DFT results

vdW-DF run on CaLaCuGa, (110) slab, about 10 Å thick finished: near-Fermi-level density of states (DOS, window half-width ≈ 0.2 eV) = 0.608 states/eV per atom
vdW-DF3-opt2 run on (010) Ag3Cu4 surface [Cm], 6.9 Å film finished: near-Fermi-level density of states (DOS, window half-width ≈ 0.2 eV) = 0.313 states/eV per atom
GGA-PBEsol run on Ti2TaMo6 [C2/m] finished: near-Fermi-level density of states (DOS, window half-width ≈ 0.2 eV) = 0.845 states/eV per atom, modulus of rigidity (Hill average) = 89.84 GPa, polycrystalline Young's modulus (Hill) = 238.2 GPa, Poisson's ratio from the Hill-averaged bulk and shear moduli = 0.325, polycrystalline P-wave velocity = 5.867 km s⁻¹, aggregate shear-wave velocity VS = 2.985 km s⁻¹
DFT-LDA run on YFe2GeP [I4mm] finished: near-Fermi-level density of states (DOS, window half-width ≈ 0.2 eV) = 0.564 states/eV per atom
GGA-PBEsol run on TiPdNiAl [F-43m] finished: near-Fermi-level density of states (DOS, window half-width ≈ 0.2 eV) = 0.854 states/eV per atom, mean Fermi velocity ⟨vF⟩ = 3.081 10⁵ m/s, modulus of rigidity (Hill average) = 45.66 GPa, polycrystalline Young's modulus (Hill) = 126.1 GPa, c11 = 203.4 GPa, c12 = 163.0 GPa
HSE run on (010) Ba2PtAuAl4 surface [Amm2], 8.5 Å film finished: near-Fermi-level density of states (DOS, window half-width ≈ 0.2 eV) = 0.400 states/eV per atom
rev-vdW-DF2 run on Ti6Ta2Mo [P-3] finished: near-Fermi-level density of states (DOS, window half-width ≈ 0.2 eV) = 1.078 states/eV per atom
r²SCAN+rVV10 run on (110) Mg5Ni surface [P4/mmm], 6.6 Å film (remark: doubtful) finished: near-Fermi-level density of states (DOS, window half-width ≈ 0.2 eV) = 0.540 states/eV per atom